First-principles data

gaseous MnBr⁻, sextet, anion of: manganese monobromide
functional: ωB97X-D3(BJ)
q$_{Hirshfeld}$(Mn): -0.46 e
q$_{Hirshfeld}$(Br): -0.54 e
spin population (Hirshfeld) of the manganese atom: 4.93
spin population (Hirshfeld) of the bromine atom: 0.07

single zinc solute atom on a substitutional site 1.5 Å below the (100) surface of tungsten
functional: rev-vdW-DF2
perpendicular height of zinc measured from the outermost atoms of the clean surface: -1.49 Å
deviation of the zinc atom from the regular lattice position: 0.13 Å
nearest-neighbor Zn–W distance: 2.62 Å
Bader charge on Zn: -0.06 e
maximum displacement of the host atoms: 0.05 Å

amorphous oxide of In and Zn in the atomic ratio 1:1, O atom (bonded to 1 In and 3 Zn; 2.87 Å from the defect) at an O vacancy (charge 0; the missing O was bonded to 1 In and 3 Zn; nearest metals In at 1.7 Å, Zn at 1.7 Å, Zn at 1.7 Å, Zn at 2.6 Å and Zn at 3.3 Å)
functional: HSE06 on r2SCAN geometries
remark: such values missed their lab check; a learned potential made the glass
C_Q(¹⁷O): 2.47 MHz

T-phase (P42/nmc) Hf$_{0.5}$Zr$_{0.5}$O$_2$ (101) film with 2 layers of metal ions and vacuum on both sides, hkl relative to a 3.6 Å × 3.6 Å × 5.2 Å cell, alternating Hf and Zr cation planes, each surface covered with 4 H$_2$O per 45 Å² cell
functional: r2SCAN+rVV10
remark: this method missed its lab check
surface energy γ (mean of both faces, relative to the crystal and free H2O at 0 K): -0.33 J/m²
adsorption energy per H$_2$O relative to the bare film (negative if favorable): -1.238 eV

4H-SiC (P63mc), As on Si's site next to a vacancy of C, 4H polytype, charge +2, spin 1/2, on the hexagonal site of C and the hexagonal site of Si, about C3v symmetry, nucleus: Si with 4 C at 1.87 to 1.93 Å, 5.33 Å from the atom with the most spin, mean of 6 alike
functional: HSE06
spin density integrated over the atom's Voronoi cell: 0.002 electrons

Pd/Si-terminated Fe2P-type Pd2Si(0001) under a thin melt-quenched SiO2 layer, layer of 39 atoms per nm², mean of 2 samples, cut with its top layer 1.75 Å above the next (Pd/Si) layer, termination variant 1, 145 Å² surface cell
functional: LAK + Boltzmann transport
remark: the same calculation in r2SCAN missed its lab check on pure metals; a learned potential made the layer
1 − p, with p the Fuchs specularity parameter (0 for specular reflection): 0.648
slope of film resistivity versus inverse thickness per surface, thick-film limit: 31.14 μΩ cm nm

solid Zn(Me)2, P21/c molecular crystal with 4 formula units in the primitive unit cell
functional: rev-vdW-DF2
remark: this method missed its lab check on differences between like compounds; this functional's sublimation energies depend on the pseudopotentials
static-lattice sublimation energy: 41.7 kJ/mol
Δ$_{sub}$H at 298 K: 36.4 kJ/mol
energy required to separate the crystal into isolated molecules frozen at their crystal geometry: 42.1 kJ/mol
molecular relaxation energy (gas-phase minimum minus isolated molecule at its crystal geometry): -0.4 kJ/mol

coherent epitaxial Zn layer on a one-monolayer-thick WSe$_2$ sheet, 2 ML
functional: r2SCAN+rVV10
work function Φ: 4.37 eV
shortest adlayer–Se(substrate) interatomic distance, first adlayer: 2.69 Å
net Bader charge per atom of the first layer: 0.09 e
abs(μ$_{spin}$) per atom (Hirshfeld, top layer): 0.00 μ_B